Simulation summary

## reaction Hacac* → acac* + H* on Al/Cu-terminated θ-CuAl2(101), Hacac: acetylacetone (enol), acac: acetylacetonate
RPBE//rev-vdW-DF2 results
remark: not checked against measurements
ΔE_rxn (species adsorbed separately): -1.35 eV

## AlH(CH3)2(ads) → Al(CH3)2(ads) + H(ads) over Cp-precovered (3.7 per nm²) Al/Ni-terminated NiAl(110), 1.64 nm² cell
optB88-vdW//rev-vdW-DF2 results
remark: this method puts whole depositions too far uphill; the layer rearranges into a higher form than its reference, and a lower one may exist; an adsorbed state may be short-lived
ΔE_rxn (species adsorbed separately): 0.15 eV

## H-passivated Si(001)-(2×1) with rebonded SB step edges, reaction SiH3(g) + H* → SiH4(g) (abstraction by a radical) at a surface Si atom that is rebonded to a step, 4.73 nm² cell
rev-vdW-DF2//r2SCAN+rVV10 results
remark: not checked against measurements
ΔE_rxn from the separated reactants to the separated products: -0.53 eV
energy change from separated reactants to products still adsorbed on the surface: -0.78 eV
energy needed to release the adsorbed product into the gas phase: 0.25 eV

## reaction Ru(chd)(CO)* → Ru(chd)* + CO* on Ru/Si-terminated CsCl-type RuSi(110) precovered with 14.4 Si per nm², 0.97 nm² cell, chd: 1,3-cyclohexadiene
r2SCAN+rVV10//rev-vdW-DF2 results
remark: this method puts whole depositions too far uphill; the surface itself rearranges; an adsorbed state may be short-lived
ΔE_rxn (species adsorbed separately): 0.25 eV

## NH3* → NH2* + H* on the Si/Ti-terminated C54-TiSi2(131) surface (lattice parameters a < b < c)
rev-vdW-DF2 results
remark: not checked against measurements
ΔE_rxn (species adsorbed separately): 0.10 eV

## Ir(COD)(Cp)(ads) → Ir(cyclo[CCHCHCHCH])(COD)(ads) + H(ads) on Ir(211), cod: 1,5-cyclooctadiene
rev-vdW-DF2 results
remark: this method puts whole depositions too far uphill; an adsorbate's ring lies on the surface, and has nearly left its metal
ΔE_rxn (species adsorbed separately): -1.48 eV

## reaction Ru(dmbd)(CO)2* → Ru(dmbd)(CO)* + CO* on Al/Ru-terminated RuAl(110), dmbd: 2,3-dimethylbutadiene
optB88-vdW//rev-vdW-DF2 results
remark: this method puts whole depositions too far uphill
ΔE_rxn (species adsorbed separately): -0.40 eV

## reaction Zr(C2H4)CpCl2* → ZrCpCl2* + C2H4* on Al-terminated D023-ZrAl3(110)
RPBE//rev-vdW-DF2 results
remark: this method puts whole depositions too far uphill
ΔE_rxn (species adsorbed separately): -0.68 eV

## otherwise clean Ge(001)-(2×1) surface, reaction SiCl3* → SiCl2* + Cl* (decomposition of an adsorbed fragment; the group's Cl moves to a surface Ge atom that is bonded to its site, and its Si atom bonds to a surface Ge atom that is bonded to its site) at neighbouring atoms of two dimers in one row (Ge-SiCl3 and Ge-Cl), 2.56 nm² cell
rev-vdW-DF2//r2SCAN+rVV10 results
remark: not checked against measurements; a state with two lone dangling bonds may have a lower, spin-polarized form
reaction energy (ΔE_rxn): 0.56 eV

## reaction Hf(N(CH3)2)3(NH3)(Cp)* → Hf(N(CH3)2)3(Cp)* + NH3* on Hf/N-terminated HfN(100)
r2SCAN+rVV10//rev-vdW-DF2 results
remark: this method puts whole depositions too far uphill
ΔE_rxn (species adsorbed separately): -0.55 eV

## hydrogen transfer from adsorbed SiH2F to the Si-terminated HfSi(210) surface (b < c < a setting) to form adsorbed SiHF
r2SCAN+rVV10//rev-vdW-DF2 results
remark: not checked against measurements
ΔE_rxn (species adsorbed separately): 0.18 eV

## surface reaction BHF2_ads → BHF_ads + F_ads on single-crystal Rh(100)
rev-vdW-DF2 results
remark: not checked against measurements
ΔE_rxn (species adsorbed separately): 0.50 eV

## the reaction (CH3)3CNH2* → CH3C(CH2)(CH3)NH2* + H* on Pt(111)
RPBE//rev-vdW-DF2 results
remark: not checked against measurements
ΔE_rxn (species adsorbed separately): 0.23 eV

## hydroxylated α-cristobalite SiO2(101) with 4.9 single silanols per nm², etch step (*NH)3SiF + HF(g) + NH3(g) → (*NH)2SiF2 + *NH2 + NH3(g) (HF breaking the Si-N back bond, with NH3 as the proton's relay; NH in place of three of the site's O neighbours), 1.63 nm² cell
rev-vdW-DF2//r2SCAN+rVV10 results
remark: not checked against measurements
ΔE_rxn (separated reactants → separated products): -0.39 eV
minimum ΔE_rxn over the sites sampled (separated reactants → separated products): -0.62 eV
reaction energy with products still adsorbed, relative to the separated reactants: -0.99 eV
energy of the desorbed gaseous product relative to its adsorbed state: 0.60 eV

## the reaction Si2H6* → 2 SiH3* on Ni/Si-terminated NiSi(111) precovered with 1.9 (EtCp) per nm², 1.54 nm² cell
optB88-vdW//rev-vdW-DF2 results
remark: not checked against measurements
ΔE_rxn (species adsorbed separately): -1.37 eV

## reaction Ta(cyclo[CCHCHCHCH])(CO)4* → Ta(CO)4* + cyclo[CCHCHCHCH]* on N-terminated ε-TaN(10-11)
RPBE//rev-vdW-DF2 results
remark: this method puts whole depositions too far uphill; an adsorbate's ring lies on the surface, and has nearly left its metal
ΔE_rxn (species adsorbed separately): -1.53 eV

## H abstraction from adsorbed BHOC(CH3)(CHC(CH3)(O)), giving BOC(CH3)(CHC(CH3)(O))* + H*, on Mo(111)
r2SCAN+rVV10//rev-vdW-DF2 results
remark: not checked against measurements
ΔE_rxn (species adsorbed separately): -0.09 eV

## the reaction AlH(CH3)2* → Al(CH3)2* + H* on Al-terminated Al3Ti(110) precovered with 17.1 Al per nm², 1.4 nm² cell
r2SCAN+rVV10//rev-vdW-DF2 results
remark: this method puts whole depositions too far uphill
ΔE_rxn (species adsorbed separately): 0.10 eV

## Cl atom transfer from adsorbed Al(CH3)3Cl to the Al-terminated Ni2Al3(10-11) surface, leaving Al(CH3)3*
rev-vdW-DF2 results
remark: this method puts whole depositions too far uphill
ΔE_rxn (species adsorbed separately): -0.32 eV

## hydroxylated alpha-Al2O3 (0001) surface with 15.3 bridging OH groups per square nanometre, reaction O-H* + O-SiH3* → (O)2SiH2* + H2 (later ligand exchange; following O-H* + SiH3(NiPr2) → O-SiH3* + HNiPr2; the grafted Si is bonded to one O of the surface), 1.37 nm² cell
RPBE//r2SCAN+rVV10 results
remark: not checked against measurements
ΔE_rxn (separated products, best site found): -0.41 eV

## reaction Al(CH3CH(CH2)CH3)* + H* → Al* + CH3CH(CH3)CH3* on Al/Cu-terminated η2-CuAl(001) (axes b < c < a)
r2SCAN+rVV10//rev-vdW-DF2 results
remark: this method puts whole depositions too far uphill
ΔE_rxn (species adsorbed separately): -0.26 eV

## reaction (EtCp)* → CH3CH2CCHCHCHCH* on Co/Si-terminated CoSi2(110)
rev-vdW-DF2 results
remark: not checked against measurements
ΔE_rxn (species adsorbed separately): 0.03 eV

## a-Zn2SiO4, reaction Zn-O + H2 → Zn-H + H-O of one molecule with one Zn-O bond, at one 1.87 Å bond picked as typical, with the attacked Zn bonded to 4 O, and the leaving O to 1 Si and 2 Zn at angles of 111° and 127° to the bond
r2SCAN+rVV10 results
remark: this method missed its lab check on reaction energies; a learned potential made the glass; the search is unsure in glasses with a metal; reducing the cations instead may be far more favourable
net reaction energy E_rxn (reference: molecule in vacuum and empty glass matrix, negative values favorable): 1.43 eV

## clean InAs(110) surface, etch step *InBr + Br2(g) → *InBr-Br + Br (on 1 As), where Br is shared with In (Br2 splitting its Br-Br bond; once the site has reacted with 1 Br2), 1.57 nm² cell
HSE06-D3(BJ)//r2SCAN+rVV10 results
remark: not checked against measurements; other bonds change too; the product isn't quite the equation's
reaction energy from the separated reactants to the product: -2.41 eV

## surface reaction SiBr3CH3* → SiBr2CH3* + Br* over ZrSi2(021), Si-terminated, axes c < a < b
rev-vdW-DF2 results
remark: not checked against measurements
ΔE_rxn (species adsorbed separately): -1.71 eV

## CH2C* → CHC* + H* on Si/Ti-terminated Ti5Si3(0001)
r2SCAN+rVV10//rev-vdW-DF2 results
remark: not checked against measurements; run without spin, with rev-vdW-DF2's change with spin added; the program warned about an electronic state; an adsorbed atom has sunk below the surface
ΔE_rxn (species adsorbed separately): -1.70 eV

## otherwise clean InP(111)A-2×2, reaction C(CH3)3* → H* + CH2C(CH3)2(g) (β-hydride elimination; the group's β H atom goes to the In atom that bore the alkyl) at two bonded surface atoms (In-C(CH3)3 and bare P), 1.80 nm² cell
HSE06-D3(BJ)//r2SCAN+rVV10 results
remark: not checked against measurements
ΔE_rxn (separated products): 1.33 eV
reaction energy, final state = products on the surface before desorption: 0.54 eV
energy needed to release the adsorbed product into the gas phase: 0.79 eV

## amorphous Si3N4 functionalized with NH2 (4.3/nm²) and NH (4.3/nm²), etch step (*N)2(*NH)SiF + HF(g) + HF(g) → (*N)(*NH)SiF2 + *NH + HF(g) (HF breaking the Si-N back bond (to *N), with a second HF as the proton's relay), at the Si that starts bonded to F at 1.61, N at 1.70, N at 1.78 and N at 1.82 Å, whose 1.78 Å bond breaks, 1.16 nm² cell
RPBE//r2SCAN+rVV10 results
remark: not checked against measurements; its edge-sharing tetrahedra may be unusually reactive; one patch of a glass that a learned potential made; one site of one small amorphous model; the surface is metastable, as it has a lower form
ΔE (separated reactants → separated products): -0.69 eV
relative energy of the adsorbed product state (separated reactants = 0): -1.00 eV

## amorphous HfSiO4, reaction Si-O + NH3 → Si-NH2 + H-O of one molecule with one Si-O bond, at one 1.62 Å bond picked as typical, with the attacked Si bonded to 4 O, and the leaving O to 2 Si at an angle of 133° to the bond
r2SCAN on r2SCAN+rVV10 geometries results
remark: the same calculation in r2SCAN+rVV10 missed its lab check on reaction energies; a learned potential made the glass; other bonds change too; the search is unsure in glasses with a metal; the search may have missed a lower form
net reaction energy E_rxn (reference: molecule in vacuum and empty glass matrix, negative values favorable): -0.29 eV

## otherwise H-terminated C(110) diamond surface, reaction NH2* → NH* + H* (decomposition of an adsorbed fragment; the group's H moves to a surface C atom that is bonded to its site) at two bonded surface atoms (C-NH2 and bare C), 1.07 nm² cell
RPBE//r2SCAN+rVV10 results
remark: not checked against measurements
ΔE_rxn: 0.04 eV

## clean (11-20) surface of GaN, reaction Mg(C5H5)2(g) → MgC5H5* + C5H5* (dissociative adsorption; MgC5H5 goes to the Ga atom and C5H5 to the N atom) at two top atoms that face each other across a trough (bare Ga and bare N), 1.14 nm² cell
r2SCAN+rVV10 results
remark: not checked against measurements; one fragment hasn't reached its own site
reaction energy relative to the separated reactants: -0.60 eV

## SiCl3I* → SiCl2I* + Cl* on the Mo/Si-terminated (110) surface of tetragonal MoSi2
rev-vdW-DF2 results
remark: not checked against measurements
ΔE_rxn (species adsorbed separately): -0.63 eV